First-principles data

MoF$_{6}$ adsorbed on H-precovered Mo(110) with 10.7 H atoms per nm², slab cell with a surface area of 1.12 nm²; optB88-vdW//rev-vdW-DF2 (remark: the same calculation in rev-vdW-DF2 missed its lab check on clean surfaces; a bond is so stretched that an adsorbate may be little more than its pieces; an adsorbed state may be short-lived; a ligand has nearly left the adsorbed molecule; it binds differently on the clean surface); E$_{ads}$ − E$_{ads}$(clean surface), positive if weaker 0.47 eV
Al(CH$_{3}$)$_{3}$ adsorbed on Al-precovered Ru(0001) with 13.8 Al atoms per nm², slab cell with a surface area of 1.02 nm²; r2SCAN+rVV10//rev-vdW-DF2 (remark: the same calculation in rev-vdW-DF2 missed its lab check on clean surfaces; an adsorbed state may be short-lived; it binds differently on the clean surface); E$_{ads}$ − E$_{ads}$(clean surface), positive if weaker 1.73 eV
Ir(acac)3 adsorbate on the (111) face of Ir bearing an adlayer of 15.5 silicon atoms per square nanometer, 1.61 nm² cell, acac: acetylacetonate; optB88-vdW//rev-vdW-DF2 (remark: the same calculation in rev-vdW-DF2 missed its lab check on clean surfaces; it binds differently on the clean surface); E$_{ads}$ − E$_{ads}$(clean surface), positive if weaker 1.34 eV